Simulation summary

We ran r²SCAN+rVV10 on amorphous arsenic-sulfur (15 at.% As and 85 at.% S) (remark: a learned potential made the glass; this method failed its lab check; its conductivities tend to be low) and found that its Allen-Feldman thermal conductivity at 300 K is 0.151 W m-1 K-1 and its thermal diffusivity D at T = 300 K is 0.112 mm²/s.
We ran HSE06 hybrid DFT on F at the O position in amorphous Hf2Si2N2O5 (mean across sites) (remark: this method failed its lab check in oxides; a learned potential made the glass; only 3 of 6 sites gave a value) and found that its effective on-site correlation energy U at charge 0 is -0.44 eV.
When amorphous Hf64Sr36 oxide is calculated with r²SCAN+rVV10 (remark: a learned potential made the glass), the harmonic c_V at 100 K is 0.142 J g⁻¹ K⁻¹, the harmonic c_V at 150 K is 0.201 J g⁻¹ K⁻¹, the harmonic c_V at 200 K is 0.246 J g⁻¹ K⁻¹, the harmonic c_V at 250 K is 0.279 J g⁻¹ K⁻¹, the harmonic c_V at 300 K is 0.302 J g⁻¹ K⁻¹ and the harmonic c_V at 400 K is 0.332 J g⁻¹ K⁻¹.
We ran r²SCAN+rVV10 on amorphous Hf-doped Al2O3 (7 cation % Hf) (remark: a learned potential made the glass; this method failed its lab check; its conductivities tend to be low) and found that its Allen–Feldman thermal conductivity κ_AF at T = 600 K is 1.70 W m-1 K-1.